Calculated properties

the aqueous equilibrium [Zn(H2PO4)2(H2O)3] + H2PO4⁻ ⇌ [Zn(H2PO4)3(H2O)3]⁻, ligand, in any protonation state: phosphate / r2SCAN-D4/SMD//B3LYP-D4 with 12 explicit outer waters (remark: the same calculation in ωB97M-V/SMD missed its lab check; the method's mean absolute error on like measurements is 2.9 log units) / log stability constant (log₁₀ K) at 25 °C -3.3
formation of [Ce(C6H12NO4)(H2O)4]²⁺ and 4 H2O from [Ce(H2O)8]³⁺ and C6H12NO4⁻ in aqueous solution, ligand, in any protonation state: bicinate / ωB97M-V/SMD//B3LYP-D4 with no outer waters (remark: this method missed its lab check; the method's mean absolute error on like measurements is 9.3 log units) / log stability constant (log₁₀ K) at 25 °C 13.4 / ΔG°_rxn(25 °C) -76.6 kJ/mol
equilibrium [Bi(H2O)8]³⁺ + C10H12N2O8⁴⁻ ⇌ [Bi(C10H12N2O8)(H2O)2]⁻ + 6 H2O in aqueous solution, ligand, in any protonation state: ethylenediaminetetraacetate / PBE0-D3(BJ)/SMD//B3LYP-D4 with 12 explicit outer waters (remark: the same calculation in ωB97M-V/SMD missed its lab check; the method's mean absolute error on like measurements is 3.3 log units) / log stability constant (log₁₀ K) at 25 °C 42.9
the aqueous equilibrium [VO(H2O)5]²⁺ + H3SiO4⁻ ⇌ [VO(H3SiO4)(H2O)4]⁺ + H2O, ligand, in any protonation state: silicate / r2SCAN-D4/SMD//B3LYP-D4 with no outer waters (remark: the same calculation in ωB97M-V/SMD missed its lab check; the method's mean absolute error on like measurements is 10.1 log units) / log stability constant (log₁₀ K) at 25 °C 18.6